DFT results

Formula; Case; Functional; Shortest Ti-Ti distance [Å]; Shortest Ti-Cu distance [Å]; Bader charge of the Ti solute [e]; Expansion normal to the boundary, relative to the clean one [Å]
Ti at the Σ11 (332)[1-10] symmetric tilt grain boundary in fcc Cu; substitutional (Cu replaced), solute loading 3.34 atoms per nm²; r2SCAN; 2.53; 2.64; 1.10; 0.09